Simulation summary

Task: estimate the r2SCAN+D3(BJ)-ATM+SOC result for Ta4ZnAlN2 in P-6m2.
Answer: density of states within about 0.2 eV of the Fermi energy 0.371 states/eV per atom

Task: estimate the HISS result for Be2CdSe3 in Cc.
Answer: bulk modulus K 71 GPa

Q: What does DFT (LDA) give for RuPtNiSi3 in R3m (remark: doubtful: it includes the strain energy of another functional's geometry)?
A: The E_f is -0.31 eV per atom.

Q: What does r2SCAN+D3(BJ) give for beta-MoSi2 in P6222 (+3.6% shear strain between [1-100] and [0001]) (remark: doubtful: the gap is so narrow that the bands may be crossed or inverted)?
A: The calculated electronic band gap is 0.10 eV.

Task: estimate the DFT-r2SCAN result for MgPt5P in P4/mmm.
Answer: lowest zone-centre optic mode frequency (negative when imaginary) 68.36 1/cm

Q: What does r2SCAN+D3(BJ) give for HfZrSe3Te in P3m1 (-0.75% uniaxial strain along [1-100])?
A: The calculated electronic band gap is 0.00 eV.

Q: What does rMS-RPBEl give for Y6NbO12 in R-3?
A: The density of states within about 0.4 eV of the Fermi energy is 0.569 states/eV per atom.

Q: What does DFT-r2SCAN give for Os6AlSi in P4/mmm?
A: The ρ is 17.83 g/cm3, the mean NN distance is 2.683 Å, the lattice constant a is 3.822 Å, the c-axis lattice parameter is 7.628 Å and the mean bond length between the Os site and its 12 nearest neighbours is 2.701 Å.